[r2SCAN+rVV10] (101)-oriented alpha-cristobalite SiO2 with 4.9 Q3 Si-OH surface sites per nm², loss peak (mostly the O-H stretch of OH bonded to Si) in the infrared difference spectrum (after less before, reacting groups only, field normal to the surface, 20 cm-1 line width) of the step Mg-O-H* + HfCl4 → Mg-O-HfCl3* + HCl (earlier: MgCp2 binds at O-H and loses Cp as CpH, then H2O replaces the grafted group's Cp with OH, releasing CpH), 1.6 nm² supercell (remark: not checked against measurements; other bonds also changed, which the equation doesn't show; the product may have lower forms): decrease in IR intensity per cell (single-line equivalent, matched by peak height) = 2.6 km/mol